PBE0-D3(BJ) predicts that the gas-phase reaction Ti(C5Me5)(OtBu)3 → Ti(C5Me5)(OtBu)2 + OtBu has a length of the Ti-O bond to the dissociating ligand before dissociation of 1.810 Å, a cumulative Wiberg-Mayer bond order of the leaving ligand to the remaining fragment of 0.95, a relaxed force constant (1/compliance constant) of the scissile bond of 290 N/m, a QTAIM charge of the leaving ligand in the reactant of -0.59 e and a vertical electronic dissociation energy (unrelaxed fragments) of 431 kJ mol⁻¹.
HSE06 predicts that a N interstitial (N_i) in ZnGaInO4 (P2/m) (Ga and Zn ordered in rows, charge +1, spin 1, about Cs symmetry, nucleus: O with 1 Ga at 1.93 Å and 3 In at 2.19 to 2.23 Å, 2.66 Å from the atom with the most spin) (remark: this charge is never the stable one) has a ¹⁷O isotropic hyperfine coupling constant of -5.92 MHz, a uniaxial hyperfine constant b of the oxygen-17 nucleus (A∥ = a + 2b) of 1.67 MHz, a ¹⁷O CQ of 1.07 MHz, a η of 0.35, a site spin magnetisation (Voronoi-cell integration) of 0.035 electrons and a site-projected net spin of s character (PAW sphere) of 0.002 electrons.
r²SCAN ΔSCF on r²SCAN+rVV10 geometries predicts that a surface O atom (bonded to H and 2 Al; accepting an H bond from O, donating an H bond to Cl, donating an H bond to O; 2.5 Å below the adsorbate-free surface's top heavy atom) beside reacted ClF3 (split into ClFO (with O from the slab, with no bond to the surface) and 2 × F (on Al)) on amorphous Al2O3 surface at a coverage of 7.2 OH per nm² (adsorption density 0.90 nm⁻²) (remark: its lab check passed, but had no case like this; one small patch, and a learned potential made the glass; the surface is metastable, as it has a lower form; other products may be lower) has an O 1s BE (vs. E_vac of the adsorbate-free surface, one-point calibration to experiment) of 538.25 eV, an O 1s core-level shift with respect to the substrate line of 2.22 eV, an initial-state term of ΔEB(O 1s) relative to the substrate line of 1.79 eV and a relaxation contribution to the O 1s chemical shift with respect to the substrate peak of 0.43 eV.
PBEsol ΔSCF on r²SCAN+rVV10 geometries predicts that a surface Hf atom (bonded to 6 O, and to N of the adsorbate; 1.8 Å below the adsorbate-free surface's top heavy atom; one of 2 alike) beside reacted Hf(NMe2)4 (split into C6H18HfN3 (on Hf and O) and C2H7N (with H from the slab, with no bond to the surface)) on (-111)-oriented monoclinic HfO2 after surface hydroxylation (2.3 × 10¹⁴ terminal and 2.3 × 10¹⁴ bridging OH groups/cm²) (adsorption density 0.76 nm⁻²) (remark: its lab check passed, but had no case like this; other products may be lower; less sure for a transition metal in a compound) has a Hf 4f7/2 core-level shift with respect to the substrate line of -0.06 eV.
ωB97X-D3(BJ) gives gaseous CdCl2⁺ (doublet, cation of: cadmium dichloride) a harmonic wave number ν̃ of vibration 1 of 4 in order of increasing energy of 55 cm^-1, a harmonic wave number ν̃ of vibration 2 of 4 in order of increasing energy of 61 cm^-1, a harmonic wave number ν̃ of vibration 3 of 4 in order of increasing energy of 213 cm^-1 and a harmonic wave number ν̃ of vibration 4 of 4 in order of increasing energy of 431 cm^-1.
rev-vdW-DF2 predicts that pseudomorphic Ni on monolayer h-BN (remark: the same calculation in r2SCAN+rVV10 missed its lab check on wetting; a layer relaxed to another structure in this method) has a film growth energy per atom for ML 1 with unstrained bulk metal as the reference (negative sign = wetting) of 1.38 eV, a ΔEf (ML 2) per atom vs. unstrained bulk metal of -0.09 eV and a formation energy of the first monolayer per unit area, from the bulk metal and the bare substrate of 4.06 J m-2.
r²SCAN ΔSCF on r²SCAN+rVV10 geometries gives a Ti atom (in C8H25N4Ti, which has no bond to the surface; bonded to 4 N) of reacted Ti(NMe2)4 (turned into C8H25N4Ti (with H from the slab, with no bond to the surface)) on H_fcc/Ru(0001) at θ_H = 1 (adsorption density 0.99 nm⁻²) (remark: not checked against measurements; other products may be lower; a charge-transfer final state, so the main line may lie higher; less sure for a transition metal in a compound) a core-level Ti 2p3/2 binding-energy shift (relative to Ti bonded to 4 N in gaseous Ti(NMe2)4, after adding the adsorbate-free surface's work function) of 0.06 eV and a final-state (screening) part of the Ti 2p3/2 shift (relative to Ti bonded to 4 N in gaseous Ti(NMe2)4, after adding the adsorbate-free surface's work function) of -2.87 eV.
LAK on r²SCAN geometries gives an O atom (bonded to 3 In; 3.08 Å from the defect) at an O vacancy (charge 0; the missing O was bonded to 3 In; nearest metals In at 1.8 Å, In at 1.8 Å, In at 3.0 Å, In at 3.2 Å and In at 3.5 Å) in amorphous InGaZnO_x (In/Ga/Zn molar ratio 10/1/1) (remark: such values missed their lab check; a learned potential made the glass) a ¹⁷O QCC (C_Q) of 4.59 MHz.
HSE06-D3(BJ)//r²SCAN+rVV10 gives the reaction O-SiH3* + H2O + H2O → O-SiH2(OH)* + H2 + H2O (co-reactant's ligand exchange; following O-H* + SiH3(NiPr2) → O-SiH3* + HNiPr2; the grafted Si is bonded to one O of the surface) on α-cristobalite SiO2(101) with 4.9 single silanols per nm² (1.63 nm² cell) (remark: not checked against measurements) a co-adsorption energy of the two molecules in the initial state, with negative values meaning binding of -1.36 eV, an E_rxn (separated products vs. separated reactants) of -0.94 eV, an energy of reaction from isolated reactants to isolated products, at the best site identified of -1.27 eV, a reaction energy to the adsorbed product state, referenced to the separated reactants, before desorption of -1.68 eV and a total desorption energy of the two gaseous products of 0.73 eV.
r²SCAN-D4//ωB97X-D3(BJ) predicts that the gas-phase dissociative ionization e⁻ + dmae → CH2NMe2 + HCHO⁺ + 2 e⁻ (parent molecule: 2-dimethylaminoethoxyl radical) (remark: not checked against measurements) has a thermochemical reaction threshold ΔE(0 K) of 11.02 eV.
HSE06 (relaxed in HSE06) + transition-state theory with r²SCAN prefactors predicts that O-site vacancy in amorphous quaternary In–Ga–Zn–O, In:Ga:Zn = 3:2:1 (sample-averaged) (remark: a learned potential made the glass; not checked against measurements) has a log₁₀(D / cm² s⁻¹) in charge state +2 at 100 °C of -19.4, a log₁₀(D / cm² s⁻¹) in charge state +2 at 200 °C of -15.5, a log₁₀(D / cm² s⁻¹) in charge state +2 at 300 °C of -13.0 and a log₁₀(D / cm² s⁻¹) in charge state +2 at 400 °C of -11.2.
ωB97X-D3(BJ) gives the gas-phase oxidative addition Ru(PhEt) + SiH2Cl2 → RuH(SiHCl2)(PhEt) (PhEt: ethylbenzene) an internuclear distance of the reacting Si–H bond in the second reactant of 1.47 Å, a Mayer bond order in reactant 2 of the Si–H bond involved in the reaction of 0.94 and a Hirshfeld (stockholder) charge of silicon in the second reactant of 0.35 e.
binary-encounter-Bethe (BEB) theory on Hartree-Fock orbitals with an ωB97M-V threshold predicts that gaseous LuCl2 (name: lutetium dichloride) (remark: not checked against measurements; Hartree-Fock's electronic state may differ from DFT's) has a total ionisation cross section σ_ion for 8 eV electrons of 0.171 Å², a total ionisation cross section σ_ion for 10 eV electrons of 0.537 Å², a total ionisation cross section σ_ion for 12 eV electrons of 0.840 Å², a total ionisation cross section σ_ion for 15 eV electrons of 2.31 Å², a total ionisation cross section σ_ion for 20 eV electrons of 4.90 Å² and a total ionisation cross section σ_ion for 30 eV electrons of 7.87 Å².
optB88-vdW//rev-vdW-DF2 predicts that the reaction Al(C2H5)Cl* → AlCl* + C2H5* on Al/Sc-terminated Al3Sc(111) (remark: this method puts whole depositions too far uphill) has a reaction energy at infinite separation of the adsorbed species of 0.40 eV.
transition-state theory on rev-vdW-DF2//r²SCAN+rVV10 predicts that the reaction Ta(NtBu)(NMe2)3 → Ta(NtBu)(NMe2)2* + NMe2* (Ta(NtBu)(NMe2)3 = (tert-butylimido)tris(dimethylamido)tantalum) on clean Mo(110) surface (10 Pa gas pressure, 1.12 nm² cell) (remark: this method missed its lab check on sticking probabilities; the product can fall back, so it assumes a further step that takes 1 s) has a log10 of the net rate per site in s⁻¹ at 150 °C, for this reaction in the absence of competing ones of 4.1, a log10 of the net rate per site in s⁻¹ at 250 °C, for this reaction in the absence of competing ones of 4.0, a log10 of the net rate per site in s⁻¹ at 350 °C, for this reaction in the absence of competing ones of 3.7 and a log10 of the net rate per site in s⁻¹ at 450 °C, for this reaction in the absence of competing ones of 3.4.
optB88-vdW//rev-vdW-DF2 gives Me-amd adsorbed on Rh(111) (Me-amd: N,N'-dimethylacetamidinate) (remark: the same calculation in rev-vdW-DF2 missed its lab check) a formation energy relative to CH4(g), NH3(g) and H2(g) of 2.84 eV.
DD-PBE0 predicts that the fluorine-on-oxygen substitutional defect in amorphous indium-gallium-zinc oxide (In:Ga:Zn molar ratio of 2:1:2) (O site, originally CN = 3 with r(O–Ga) = 1.78, 1.91 Å and r(O–In) = 2.15 Å, EC − EF = 0, w.r.t. ½F2 and ½O2) (remark: a learned potential made the glass; not checked against measurements; one site in one model) has an E^f (q = +1) of -0.80 eV and an E^f (q = -1) of 0.88 eV.
optB88-vdW//r²SCAN+rVV10 gives the reaction [C5H4N]* + MoCl5 → Cl* + [C5H4N]MoCl4* at a full inhibitor layer of pyridine (bound by pyridine → C5H4N* + ½ H2; 4.5 per nm²) on TiN(100) (clean surface) (in-plane cell area 1.78 nm²) (remark: not checked against measurements; a structure isn't fully relaxed; from a constrained structure, not a true saddle) an energy of the transition state with respect to the separated reactants of 1.66 eV.
r²SCAN+rVV10 predicts that the band of the bend of NH bonded to two Si (the 4th highest in wavenumber of 4 such; one mode per cell) at the reacting site after the step N-H* + Si(nPr)Cl3 → N-Si(nPr)Cl2* + HCl on β-Si3N4(0001) functionalized with NH2 at 6.0/nm² and NH at 6.0/nm² (1.5 nm² per periodic cell) (remark: such values missed their lab check in r2SCAN+rVV10; the product may have lower forms) has a harmonic normal-mode frequency of 921 cm^-1 and a harmonic frequency of the deuterated isotopologue (D replacing H) of 663 cm^-1.
LC-ωPBE-D3(BJ)/SMD//B3LYP-D4 predicts that aqueous Si–O scission in a Si(OH)3-OSi(OH)3 cluster used to model SiO2 (H2O as the attacking species, H2PO4⁻ as the assisting anion) (explicit solvation by 3 further H2O, 1 mol dm⁻³ etchant, by an associative mechanism) (remark: this method missed its lab check) has a maximum Gibbs energy rise from the reactants or any minimum to a later transition state at 25 °C of 64.6 kJ mol⁻¹ and a lg(k/s⁻¹) per bond from Eyring theory at 25 °C and c(etchant) = 1 mol/L of 1.5.
PBEsol on r²SCAN+rVV10 geometries gives a free-standing (11-20) film of 3 cation layers cut from wurtzite (P63mc) ZnO (bare) (remark: not checked against measurements) a surface formation energy (mean of both faces) of 1.1 J m-2, an energy relative to bulk wurtzite (P63mc) of 659.8 meV per cation and a magnitude of the vacuum-level offset between the two faces of 0.00 eV.
r2SCAN predicts that Th segregant at the Ta-terminated Ir(111)/WC-type TaN(0001) coincidence interface (most compressed Ir site, solute density 1/1.02 nm⁻², coincidence cell 16:13, twist 13.9°, ε(TaN) = 2.7%, 2.7%) (remark: not checked against measurements; an idealized interface, with no sites tried inside the TaN) has an impurity segregation energy with respect to the substitutional position in bulk Ir (negative = attractive) of -0.07 eV.
r²SCAN+rVV10 predicts that Pca2_1 HfO2:(La,Al) with 6.25% La and 6.25% Al on the cation sublattice and 3.12% charge-compensating V_O on the O sublattice (zero stress, one Hf28La2Al2O62 special quasirandom structure (SQS)) (remark: the polar phase is strongly distorted) has an effective coordination number around O of 3.2 and an average first-shell bond length of O of 2.108 Å.
r2SCAN gives F at the Ir Σ11 (113) symmetric tilt GB with [1-10] tilt axis (fcc) (replacing the least crowded iridium atom, one solute atom for every 0.86 nm²) (remark: this method missed its lab check) an impurity segregation energy with respect to the substitutional position in bulk Ir (negative = attractive) of -0.85 eV.